DFT results

r²SCAN run on Y3Ag3SbS8 in R-3m finished: CIELAB lightness L* = 57, CIELAB red-green coordinate a* = -1, CIELAB b* (+ yellow, − blue) = -3, chroma in the CIE L*a*b* colour space = 3
r²SCAN run on La2InGa2 in Cmmm finished: CIELAB lightness L* = 79, CIELAB red-green coordinate a* = -2, CIELAB b* (+ yellow, − blue) = 4, chroma in the CIE L*a*b* colour space = 5
r²SCAN run on La3Zn2Ga9 in Immm finished: CIELAB lightness L* = 83, CIELAB red-green coordinate a* = 0.00, CIELAB b* (+ yellow, − blue) = 0.00, chroma in the CIE L*a*b* colour space = 0.00
r²SCAN run on Ni4ZnAl3 in P4/mmm finished: CIELAB lightness L* = 70, CIELAB red-green coordinate a* = 6, CIELAB b* (+ yellow, − blue) = 1, chroma in the CIE L*a*b* colour space = 6
r²SCAN run on BaPdInGe2 in I4mm finished: CIELAB lightness L* = 79, CIELAB red-green coordinate a* = 2, CIELAB b* (+ yellow, − blue) = 9, chroma in the CIE L*a*b* colour space = 10
r²SCAN run on Ba3Mg3Ag8 in Immm finished: CIELAB lightness L* = 86, CIELAB red-green coordinate a* = 0.00, CIELAB b* (+ yellow, − blue) = 2, chroma in the CIE L*a*b* colour space = 2
r²SCAN run on V2RhGa in I4/mmm finished: CIELAB lightness L* = 82, CIELAB red-green coordinate a* = 0.00, CIELAB b* (+ yellow, − blue) = 1, chroma in the CIE L*a*b* colour space = 1
r²SCAN run on ZrRuPdGa in I-4m2 finished: CIELAB lightness L* = 77, CIELAB red-green coordinate a* = -2, CIELAB b* (+ yellow, − blue) = 2, chroma in the CIE L*a*b* colour space = 3
r²SCAN run on MgAg2Au in I-4m2 finished: CIELAB lightness L* = 92, CIELAB red-green coordinate a* = 6, CIELAB b* (+ yellow, − blue) = 14, chroma in the CIE L*a*b* colour space = 16
r²SCAN run on RaNiH4 in Cmcm finished: CIELAB lightness L* = 61, CIELAB red-green coordinate a* = 0.00, CIELAB b* (+ yellow, − blue) = -2, chroma in the CIE L*a*b* colour space = 2
r²SCAN run on Hf6CuSb2 in P-62m finished: CIELAB lightness L* = 76, CIELAB red-green coordinate a* = -1, CIELAB b* (+ yellow, − blue) = 2, chroma in the CIE L*a*b* colour space = 2
r2SCAN+rVV10 run on Ba3Pd2As3 in Cmcm finished: CIELAB lightness L* = 67, CIELAB red-green coordinate a* = 1, CIELAB b* (+ yellow, − blue) = 0.00, chroma in the CIE L*a*b* colour space = 1
r²SCAN run on YMg3Zn8 in P3m1 finished: CIELAB lightness L* = 87, CIELAB red-green coordinate a* = 0.00, CIELAB b* (+ yellow, − blue) = 0.00, chroma in the CIE L*a*b* colour space = 0.00
r²SCAN run on Sc3SnN in Cmmm finished: CIELAB lightness L* = 72, CIELAB red-green coordinate a* = -4, CIELAB b* (+ yellow, − blue) = 7, chroma in the CIE L*a*b* colour space = 8
r²SCAN run on ZrNb2C3 in Immm finished: CIELAB lightness L* = 63, CIELAB red-green coordinate a* = 7, CIELAB b* (+ yellow, − blue) = -1, chroma in the CIE L*a*b* colour space = 7
r2SCAN+rVV10 run on AgTeCl in C2/m finished: CIELAB lightness L* = 57, CIELAB red-green coordinate a* = -6, CIELAB b* (+ yellow, − blue) = 10, chroma in the CIE L*a*b* colour space = 12
r²SCAN run on ZrTiRh in P4/nmm finished: CIELAB lightness L* = 82, CIELAB red-green coordinate a* = 1, CIELAB b* (+ yellow, − blue) = 9, chroma in the CIE L*a*b* colour space = 9
r²SCAN run on Ba2Au3Al4Ge in P-4m2 finished: CIELAB lightness L* = 80, CIELAB red-green coordinate a* = -2, CIELAB b* (+ yellow, − blue) = 6, chroma in the CIE L*a*b* colour space = 6
r²SCAN run on Ti3CrRh2 in Cmmm finished: CIELAB lightness L* = 83, CIELAB red-green coordinate a* = -1, CIELAB b* (+ yellow, − blue) = 9, chroma in the CIE L*a*b* colour space = 9
r2SCAN+rVV10 run on Y6Ge2BiTe3 in C2/m finished: CIELAB lightness L* = 66, CIELAB red-green coordinate a* = 2, CIELAB b* (+ yellow, − blue) = 1, chroma in the CIE L*a*b* colour space = 2
r2SCAN+rVV10 run on Sr2GaN in Pnma finished: CIELAB lightness L* = 56, CIELAB red-green coordinate a* = -3, CIELAB b* (+ yellow, − blue) = -8, chroma in the CIE L*a*b* colour space = 8
r²SCAN run on Pd2Hg5 in P4/mbm finished: CIELAB lightness L* = 80, CIELAB red-green coordinate a* = 2, CIELAB b* (+ yellow, − blue) = 2, chroma in the CIE L*a*b* colour space = 2
r²SCAN run on CaRhZn4 in F-43m finished: CIELAB lightness L* = 80, CIELAB red-green coordinate a* = 0.00, CIELAB b* (+ yellow, − blue) = 4, chroma in the CIE L*a*b* colour space = 4
r²SCAN run on Cu5Sb in Cmmm finished: CIELAB lightness L* = 81, CIELAB red-green coordinate a* = -3, CIELAB b* (+ yellow, − blue) = 5, chroma in the CIE L*a*b* colour space = 6
r²SCAN run on HfRh2Pd in P4/mmm finished: CIELAB lightness L* = 73, CIELAB red-green coordinate a* = 1, CIELAB b* (+ yellow, − blue) = -12, chroma in the CIE L*a*b* colour space = 12
r²SCAN run on MgNi6Si6 in P6/mmm finished: CIELAB lightness L* = 74, CIELAB red-green coordinate a* = 4, CIELAB b* (+ yellow, − blue) = 5, chroma in the CIE L*a*b* colour space = 6
r²SCAN run on La2Mg4NiAu in Amm2 finished: CIELAB lightness L* = 84, CIELAB red-green coordinate a* = -1, CIELAB b* (+ yellow, − blue) = 2, chroma in the CIE L*a*b* colour space = 2
r²SCAN run on Sc2MgAu in P4/mmm finished: CIELAB lightness L* = 77, CIELAB red-green coordinate a* = -2, CIELAB b* (+ yellow, − blue) = 8, chroma in the CIE L*a*b* colour space = 9
r²SCAN run on Mg2In3Sn2 in P-1 finished: CIELAB lightness L* = 94, CIELAB red-green coordinate a* = 0.00, CIELAB b* (+ yellow, − blue) = -1, chroma in the CIE L*a*b* colour space = 1
r²SCAN run on Y2Pd3AgGa4 in P-4m2 finished: CIELAB lightness L* = 81, CIELAB red-green coordinate a* = 1, CIELAB b* (+ yellow, − blue) = 11, chroma in the CIE L*a*b* colour space = 11
r²SCAN run on ZnGa5Al2 in P-1 finished: CIELAB lightness L* = 97, CIELAB red-green coordinate a* = 0.00, CIELAB b* (+ yellow, − blue) = 0.00, chroma in the CIE L*a*b* colour space = 0.00
r²SCAN run on La3Cu3Ga2 in Cmcm finished: CIELAB lightness L* = 80, CIELAB red-green coordinate a* = 0.00, CIELAB b* (+ yellow, − blue) = 2, chroma in the CIE L*a*b* colour space = 2